compound; space group; case; method; remark; result
low-density a-InGaZnO₄ model with ρ = 4.75 g·cm⁻³; -; "O atom (neighbours Zn at 1.96 Å (which has 4 O), Zn at 2.01 Å (4 O), Zn at 2.09 Å (4 O), In at 2.15 Å (3 O); 3.47 Å from the defect) at an O vacancy holding one H (charge 0; as H on metal; the missing O was bonded to 1 In, 1 Ga and 1 Zn; nearest metals In at 1.8 Å, Zn at 2.0 Å, Ga at 2.3 Å, In at 3.7 Å and Zn at 4.1 Å)"; HSE06 on r2SCAN geometries; "a learned potential made the glass; this form is never the stable one in HSE06"; "atomic s spin population ρs in the PAW sphere 0.011 electrons; p contribution to the atom's net spin in its projector augmented-wave (PAW) sphere 0.088 electrons"
gaseous VI4⁺; -; singlet, cation of: vanadium tetraiodide; PBE0-D3(BJ)//ωB97X-D3(BJ); -; singlet-to-triplet electronic energy change 0.55 eV
octafluorocyclobutane adsorbed on W(110), with half a layer of O in threefold hollows (2×1); -; coverage 0.88 per nm², intact; r2SCAN+rVV10; not checked against measurements; Ead (negative values indicate attraction to the surface) -0.48 eV
O vacancy in the near-interface region of crystalline monoclinic HfO₂(001) on amorphous SiO₂; -; 2.2 Å into the amorphous SiO2 from interface 1, total charge 0, reaction: among the atoms of Si-Si + HF, a step that breaks Hf-F, O-Si, Si-F, Si-O and Si-H and forms Si-H and Si-F; r2SCAN+rVV10; "one path at one site in one model; a more direct path may be much lower; not checked against measurements"; ETS − E(site⁰) − E(HF, gas) -1.63 eV
the aqueous reaction H2O2 + H12Si6 (SMILES [SiH2]1[SiH2][SiH2][SiH2][SiH2][SiH2]1) → H2O + H12OSi6 (SMILES O1[SiH2][SiH2][SiH2][SiH2][SiH2][SiH2]1); -; undissociated molecules at 1 mol/L in pure water, no explicit solvent; ωB97M-V/SMD//B3LYP-D4; checked against only a few measurements; "ΔG at 25 °C -477.0 kJ mol⁻¹; electronic energy of reaction -492.2 kJ mol⁻¹"
polar orthorhombic (Pca21) HfO2 with Co on 3.12% of the cation sites and compensating vacancies on 1.56% of the O sites; -; stress-free, one quasi-random Hf31CoO63 cell, uniform polarization reversal with the polar and spacer layers swapping roles; r²SCAN; "the same calculation in r2SCAN+rVV10 missed its lab check; another path to the same state is lower; real films switch at far lower fields"; "intrinsic coercive field from the maximum slope of the switching path, forward 19.0 MV/cm; ideal coercive field from the steepest point of the switching energy profile, backward 15.5 MV/cm"
yttrium-doped GaN, hexagonal BN-like polymorph with planarity enforced, 16.7% cation-site doping; -; epitaxial constraint: wurtzite-phase (0001), biaxial strain +3%, single quasirandom configuration, Ga₄₀Y₈N₄₈; PBEsol; not checked against measurements; "lattice parameter a 3.386 angstrom; c lattice parameter 4.816 angstrom"
SiC; P63mc; interstitial He at the quadruple Shockley stacking fault (4,4) on (0001), 4H polytype, Zhdanov numbers counted towards the Si face, charge 0, relative to its lowest site in the bulk; r2SCAN (VASP); not checked against measurements; "relative defect energy ΔE at a site with 3 silicon and 3 carbon neighbours, 0.1 Å from the fault mid-plane on the anion-face side -0.004 eV; site energy at 2.8 Å from the fault center toward the anion face, next to 4 Si 0.577 eV; relative defect energy ΔE at a site neighbouring 4 Si, 12.3 Å from the fault mid-plane on the cation-face side 0.595 eV"